{"compound": "Sc4ZrRu5 intermetallic", "space_group": "P4/mmm, tetragonal", "system": "(110) facet, 6.8 Å film", "method": "v2-sregTM", "theoretical band-gap energy [eV]": 0.00}
{"compound": "BaIrRhP2", "space_group": "I-4m2", "system": "(100) surface, 7.8 Å film", "method": "BLYP", "remark": "doubtful: it includes the strain energy of another functional's geometry", "surface energy σ [J m-2]": 0.43}
{"compound": "UAuCu4 intermetallic", "space_group": "F-43m, cubic", "system": "neutral antisite Au on the U sublattice, 24-atom cell, from the pure elements", "method": "DFT-PBEsol", "remark": "not the ground state", "E_form [eV]": 0.38}
{"compound": "barium magnesium germanide (BaMg2Ge2)", "space_group": "I4/mmm, tetragonal", "system": "(100) facet, 6.9 Å film", "method": "DFT (LDA)", "average DOS within approximately ±0.2 eV of the Fermi level [states/eV per atom]": 0.467}
{"compound": "ordered Sn0.0625Si0.4375Ge0.5", "space_group": "P-42m, tetragonal", "method": "DFT-HSE06", "theoretical maximum gap around the Fermi energy [eV]": 1.038, "theoretical occupied-unoccupied gap [eV]": 1.038}
{"compound": "yttrium manganese germanide (YMn2Ge2)", "space_group": "Fmmm, orthorhombic", "measured": "YMn2Ge2 (ThCr2Si2 type, I4/mmm): density = 6.63 g/cm³ (powder, 293 K, from lattice constants, neutron diffraction)", "method": "DFT-PBEsol", "unit-cell parameter a [angstrom]": 5.491, "cell length b [angstrom]": 5.494, "cell length c [angstrom]": 10.69, "ρ_calc [g/cm3]": 7.084, "mean nearest-neighbour (NN) spacing [angstrom]": 2.519, "average distance from Mn to its 4 nearest neighbors [angstrom]": 2.392}
{"compound": "Ti5Cu3 intermetallic", "space_group": "P4/mmm, tetragonal", "system": "Mg replacing Ti (site 2 of 3), 1 in 20", "method": "DFT-r2SCAN", "unit-cell parameter a [angstrom]": 2.899, "cell length c [angstrom]": 14.29, "average of the 12 shortest interatomic distances from the doping site [angstrom]": 2.839, "relative variation of the volume per atom [%]": 0.425}
{"compound": "ZnAl4As4Se(11-20) surface", "space_group": "R3m, rhombohedral", "system": "4.0 Å film", "method": "DFT-HSE06", "surface energy σ [J m-2]": 0.58}